Calculated properties

PBE+D3(BJ) predicts that a sheet of AlCl3 (space group No. 12) (layer count 1) has an energy of cleavage of 0.18 J m-2. DFT (LDA) predicts that ordered Sn0.125Ge0.125Si0.75O2 (space group No. 12) has a conduction-band effective mass of 0.49 mₑ. vdW-DF-cx gives a (001)-oriented NaSbO2 surface (space group No. 15) (4.4 Å slab) (remark: doubtful: it includes the strain energy of another functional's geometry) a surface energy γ of 0.53 J m-2. MACE-MPA-0 (machine-learned potential) gives ordered Sr0.5Ca0.5ZrO3 (space group No. 121) a formation enthalpy of -3.37 eV per atom.